Calculated properties

Compound; Symmetry; Case; Method; Result
CsFeF4; P4/nmm; -; r2SCAN+U; volumetric mass density 4.40 g/cc
Cs-Rb-Bi compound Cs2RbBi; P63/mmc, hexagonal; -; r2SCAN+rVV10 shifted to the HSE06 gap; "refractive index perpendicular to the c axis at 589 nm 1.64; index of refraction along c at a wavelength of 589 nm 2.58"
Cs3Mn2I8 (cesium manganese iodide); R-3m, rhombohedral; -; r2SCAN+U+rVV10; electronic density of states N(EF) with SO coupling 0.41 per eV per atom
BiSc4N3 (bismuth scandium nitride); P63/mmc, hexagonal; -; HSE06; theoretical bandgap 0.00 eV
Co8FeS8; Fm-3m; -; r2SCAN; "imaginary part of the interband dielectric function at 3 eV 12; imaginary part of the interband dielectric function at 5 eV 1.9"
Pu-Pt compound PuPt5; F-43m, cubic; -; r2SCAN; theoretical bandgap 0.00 eV
Sr2BiInSe5 (strontium bismuth indium selenide); Cmc21, orthorhombic; -; HSE06; "theoretical smallest valence-to-conduction band separation at the same k-point 2.07 eV; theoretical SOC-corrected band gap 1.60 eV; theoretical SOC-corrected minimum direct gap 1.85 eV"
TeSe; Pmmn, orthorhombic; -; r2SCAN+rVV10; DOS at EF 0.15 per eV per atom
ZrNi3P2 (zirconium nickel phosphide); C2/m, monoclinic; -; r2SCAN; "small-sphere absorption in water over the 400–700 nm range 14 μm²/μm³; small-sphere absorption in water over the 700–1350 nm range 5.8 μm²/μm³"
Y-Rh-Sn compound YRhSn; Pnma, orthorhombic; -; r2SCAN; theoretical bandgap 0.00 eV
Ba-Mg-Ir compound BaMg3Ir; Pm-3m, cubic; -; r2SCAN; "zz component of the Ba electric-field-gradient tensor in its principal axis system 0.00 ×10²¹ V/m²; zz component of the Mg electric-field-gradient tensor in its principal axis system -3.90 ×10²¹ V/m²; magnesium electric field gradient (EFG) asymmetry parameter 0.00; absolute value of eQV_zz/h at the magnesium nucleus 18.8 MHz; highest nuclear quadrupole resonance frequency of magnesium 5.63 MHz; zz component of the Ir electric-field-gradient tensor in its principal axis system 0.00 ×10²¹ V/m²"
Mg-Zn-Ga compound Mg6ZnGa5; Cmmm, orthorhombic; -; r2SCAN; "unscreened free-carrier plasma energy ħω_p 8.86 eV; lowest principal unscreened plasma frequency 8.43 eV; lowest volume plasmon energy Ep 13.05 eV; localized surface plasmon resonance quality factor −ε1/ε2 at 633 nm 0.98; total solar absorptance of an opaque surface 17 %; fraction of daylight transmitted by a 10-nm-thick film 18 %"
La2Ir4CuSn3; P-4m2; 193Ir Mössbauer spectrum; r2SCAN; ⟨δ⟩ relative to Ir metal -0.08 mm/s
Sr4RhNbO8 (strontium rhodium niobium oxide); Cmmm, orthorhombic; -; r2SCAN; "average QTAIM atomic volume of Sr 16.6 Å3; average QTAIM atomic volume of Rh 11.1 Å3; average QTAIM atomic volume of Nb 8.6 Å3; average QTAIM atomic volume of O 13.8 Å3"
Ca2FeAl2Si3O13; P21/m, monoclinic; -; r2SCAN+U; "O 2p orbital occupancy per atom 5.2; band center ε_2p − E_VBM of occupied O states -2.94 eV"
Ba2In4Ga3Al; P-4m2; -; r2SCAN; "absolute value of eQV_zz/h at the aluminum nucleus 6.99 MHz; highest nuclear quadrupole resonance frequency of aluminum 2.10 MHz"
Ba-Au-Al compound BaAu12Al6; R-3m, rhombohedral; -; r2SCAN; mean imaginary dielectric constant ε₂ due to interband transitions at wavelengths of 800 to 2500 nm 64
Ag7ScF12 (silver scandium fluoride); R-3, rhombohedral; -; r2SCAN; "average QTAIM atomic volume of Ag 17.5 Å3; average QTAIM atomic volume of Sc 8.2 Å3; average QTAIM atomic volume of F 13.7 Å3"
Ca-Cu-In compound CaCu2In3; Cmcm, orthorhombic; -; r2SCAN; DOS at EF 0.21 per eV per atom
Ag2ZnF8 (silver zinc fluoride); P21/c, monoclinic; -; r2SCAN; "zz component of the Ag electric-field-gradient tensor in its principal axis system -23.5 ×10²¹ V/m²; silver electric field gradient (EFG) asymmetry parameter 0.08; zz component of the Zn electric-field-gradient tensor in its principal axis system -2.68 ×10²¹ V/m²; zinc electric field gradient (EFG) asymmetry parameter 0.19; absolute value of eQV_zz/h at the zinc nucleus 7.92 MHz; highest nuclear quadrupole resonance frequency of zinc 2.36 MHz"
C26H30N12O8; P-1; -; r2SCAN+rVV10; me* 3.30 m_0
Ca6Ag5Sb; Immm; -; r2SCAN; "shear modulus 21.8 GPa; tensile modulus 55.7 GPa; Poisson's ratio σ 0.28; volumetric mass density 4.87 g/cc; B 41.4 GPa; elastic anisotropy index Aᵁ 0.06"
Y2Rh3Al5; Cmc21; -; r2SCAN; theoretical bandgap 0.00 eV
VPd2Pt4; C2/m; -; r2SCAN; "V 3d partial density of states at the Fermi level per eV per V atom 1.61; Pd 4d partial density of states at the Fermi level per eV per Pd atom 0.57; Pt 5d partial density of states at the Fermi level per eV per Pt atom 0.77"